Compound, Symmetry, Case, Functional, Remark, E_surf [J/m^2]
Zr15TaO32, "I222, No. 23", (001) surface, r²SCAN, -, 1.4
ScPtCd, Cmcm, (011) surface, r²SCAN, -, 1.1
Ba11Sr4PdO16, I4/mmm, (310) surface, PBEsol, perhaps lowered by a distortion, 0.4
Fe2CoB2, P4/mbm, (201) surface, r²SCAN, -, 2.5